Calculated properties

HfMoN [P3m1, #156], neutral N vacancy defect, supercell size: 27 atoms, reference: pure elements by LDA (remark: doubtful: it includes the strain energy of another functional's geometry) => E_form 4.26 eV
Se4TeZr [C2/m, #12], neutral Te vacancy defect, supercell size: 36 atoms, reference: pure elements by r2SCAN+rVV10 (remark: doubtful: it includes the strain energy of another functional's geometry) => E_form 1.32 eV
Li3LaAt6 [C2], neutral At vacancy (site 3 of 3), 30-atom cell, from the pure elements by r2SCAN+D4 (remark: doubtful: it includes the strain energy of another functional's geometry) => E_form 3.58 eV
Ga4Pd6Y [P-6m2, #187], neutral Ga vacancy defect (9-fold site), supercell size: 33 atoms, reference: pure elements by r2SCAN+SOC (remark: doubtful: it includes the strain energy of another functional's geometry) => E_form 2.14 eV
BeHgS2 [R3m], neutral Hg vacancy, 28-atom cell, from the pure elements by r2SCAN+rVV10 => E_form 1.57 eV
Au3FrRb2 [P4/mmm, #123], neutral Fr vacancy defect, supercell size: 24 atoms, reference: pure elements by r2SCAN => E_form 2.96 eV
Cu2MoSe4 [I-42m, #121], neutral Cu vacancy defect, supercell size: 35 atoms, reference: pure elements by PET-OMat-S (machine-learned potential) (remark: doubtful: it includes the strain energy of another functional's geometry) => E_form 0.94 eV
lanthanum titanium trioxide [P-1, #2], neutral La vacancy defect, supercell size: 30 atoms, reference: pure elements by r2SCAN+SOC (remark: doubtful: it includes the strain energy of another functional's geometry) => E_form 4.53 eV
As3Mo4P [Pm, #6], neutral As interstitial, supercell size: 32 atoms, reference: pure elements by r2SCAN+SOC (remark: doubtful: it includes the strain energy of another functional's geometry) => E_form 4.07 eV
Sb5Sr8Te [I-4, #82], neutral Sr vacancy defect (site 1 of 2), supercell size: 28 atoms, reference: pure elements by HSE06 (remark: doubtful: it includes the strain energy of another functional's geometry) => E_form 3.90 eV
Pt2Ru3W3 [Pmmm, #47], neutral Pt vacancy defect, supercell size: 32 atoms, reference: pure elements by HSE06 (remark: doubtful: it includes the strain energy of another functional's geometry) => E_form 4.59 eV
Ge5Sn2 [P-1, #2], neutral Ge-on-Sn antisite defect (next to 3 Ge and 1 Sn), supercell size: 28 atoms, chemical potential limit: Sn-rich by PBEsol => E_form -0.09 eV
BrCl2IMn2 [Cm, #8], neutral Cl vacancy defect (site 1 of 2), supercell size: 24 atoms, reference: pure elements by r2SCAN+rVV10 (remark: doubtful: the cell, or its vacuum, may be too small for this result) => E_form 4.49 eV
Ag3Pt13 [P-6m2, #187], neutral Pt vacancy defect (next to 2 Ag and 10 Pt), supercell size: 48 atoms, chemical potential limit: Pt-rich by r2SCAN => E_form 1.02 eV
C2SiV [P3m1, #156], neutral C vacancy defect (site 1 of 6), supercell size: 48 atoms, reference: pure elements by r2SCAN+D3(BJ) (remark: doubtful: it includes the strain energy of another functional's geometry) => E_form 1.50 eV
CNbSnTi [P-3m1, #164], neutral Nb vacancy defect, supercell size: 32 atoms, reference: pure elements by GAM (remark: doubtful: it includes the strain energy of another functional's geometry) => E_form 3.02 eV
TaBSe [R-3m], neutral Ta vacancy, 24-atom cell, from the pure elements by rVV10 => E_form 4.15 eV
KLi6O6Ta [R-3m, #166], neutral K vacancy defect, supercell size: 56 atoms, reference: pure elements by SevenNet-0+D3(BJ) (machine-learned potential) => E_form 2.32 eV
Ba2BiMg4Sn3 [P-4m2, #115], neutral Bi-on-Ba antisite defect, supercell size: 30 atoms, reference: pure elements by MACE-MPA-0 (machine-learned potential) => E_form 2.53 eV
C2InNb4Si [P-6m2, #187], neutral Nb vacancy defect (site 2 of 2), supercell size: 32 atoms, reference: pure elements by PET-OMat-S (machine-learned potential) => E_form 3.20 eV
LaPd6Zr [P4/mmm, #123], neutral Pd vacancy defect (next to 4 La and 8 Pd), supercell size: 32 atoms, reference: pure elements by HSE06 (remark: doubtful: it includes the strain energy of another functional's geometry) => E_form 1.60 eV
GeSi8Sn3 [P3m1, #156], neutral Sn-on-Si antisite defect (site 8 of 8), supercell size: 48 atoms, reference: pure elements by PBEsol => E_form 0.52 eV
BaMgSiS4 [P21/m], neutral S vacancy (site 1 of 3), 28-atom cell, from the pure elements by SevenNet-0 (machine-learned potential) => E_form 1.87 eV
Ca6GaZn [I4/mmm, #139], neutral Ga-on-Zn antisite defect, supercell size: 32 atoms, reference: pure elements by PET-OMat-S (machine-learned potential) => E_form -0.38 eV
AgAl3Ti [R3m, #160], neutral Al vacancy defect (next to 3 Ag and 9 Al), supercell size: 35 atoms, reference: pure elements by PET-MAD-S 1.6 (machine-learned potential) => E_form 0.77 eV
bcc strontium, neutral lattice vacancy, supercell size: 32 atoms, reference: pure elements by PBEsol => E_form 0.96 eV
NaO6SrTa2 [Cmmm, #65], neutral O vacancy defect (site 1 of 3), supercell size: 30 atoms, reference: pure elements by SevenNet-l3i5 (machine-learned potential) => E_form 6.01 eV
C3Ti5V [Cmmm, #65], neutral vanadium vacancy defect, supercell size: 36 atoms, reference: pure elements by r2SCAN+D3(BJ)-ATM => E_form 4.93 eV
NaCuZr2F11 [P-1], neutral F vacancy (site 3 of 6), 30-atom cell, from the pure elements by r2SCAN => E_form 4.06 eV
Pb2SeTe [C2/m, #12], neutral Se vacancy defect (site 1 of 2), supercell size: 36 atoms, reference: pure elements by PET-OMat-S (machine-learned potential) => E_form 2.09 eV
Ga6HfMo [P4/mmm, #123], neutral Ga-on-Mo antisite defect, supercell size: 32 atoms, reference: pure elements by PET-MAD-S 1.6 (machine-learned potential) => E_form 1.25 eV
Al2Au2Y [I4/mmm, #139], neutral interstitial O, supercell size: 25 atoms, reference: pure elements by HSE06 (remark: doubtful: it includes the strain energy of another functional's geometry) => E_form -2.33 eV